Calculated properties

an interstitial Ir in PSG, P/Si = 0.125 (+2 charge state, Fermi level at the middle of the gap, averaged over supercells using the most stable site in each) was studied in PBEsol on r2SCAN geometries (remark: not checked against measurements; the glass is a bond-switching model), where its heat of solution relative to bulk Ir equals 7.15 eV and its formation energy with μ_Ir set to the energy of an isolated Ir atom equals -1.23 eV.
Within DFT (r2SCAN), Nb on Ti's site in TiN (Fm-3m) (rich limits set by the pure elements or spontaneous vacancies, ignoring other compounds) (remark: not checked against measurements) is found to have a solution energy of Nb under Ti-rich conditions, relative to bulk Nb of 0.80 eV and a solution energy of Nb under N-rich conditions, relative to bulk Nb of -1.42 eV.
A Ge atom occupying a C lattice site in Ti2AlC (No. 194) was studied in optB86b-vdW on r2SCAN geometries (remark: not checked against measurements), where its Ge impurity formation energy, referenced to bulk Ge and diamond equals 3.88 eV.
Within optB86b-vdW on r2SCAN geometries, Fe on V's site in V2N (P-31m) (rich limits set by the pure elements or spontaneous vacancies, ignoring other compounds) (remark: not checked against measurements) is found to have a solution energy of Fe under V-rich conditions, relative to bulk Fe of 1.68 eV and a solution energy of Fe under N-rich conditions, relative to bulk Fe of 0.03 eV.
Within DFT (r2SCAN), P interstitial in a-Ru46W28N26 (relaxed from the largest voids, site-averaged) (remark: not checked against measurements; a learned potential made the glass; the glass settled further at some sites) is found to have a heat of solution relative to bulk P of -0.80 eV.
Within PBEsol on r2SCAN geometries, Li interstitial in a-HfO2 (+1 charge state, Fermi level at the middle of the gap, averaged over supercells using the most stable site in each) (remark: not checked against measurements; a learned potential made the glass) is found to have a heat of solution relative to bulk Li of -2.20 eV and a formation energy with μ_Li set to the energy of an isolated Li atom of -3.88 eV.
The bound Br–vacancy pair, with the vacancy on the Si site, in ruthenium monosilicide (RuSi) (No. 221) (Br adjacent to 8 Ru and 6 Si, including the cost of creating the vacancy, HBr as Br source with H2 as by-product, elemental reservoir for the removed Si) was studied in DFT (r2SCAN) (remark: not checked against measurements), where its solution energy without ZPE correction equals 5.86 eV and its solution energy E_sol including zero-point energy equals 5.86 eV.
An interstitial O atom in niobium mononitride (NbN) (No. 187) (O absorbed from O2 gas into its preferred site, coordinated to 3 Nb and 6 N) was studied in PBEsol on rescaled r2SCAN geometries (remark: not checked against measurements), where its solution energy without ZPE correction equals 0.38 eV and its solution energy including r2SCAN zero-point energy equals 0.46 eV.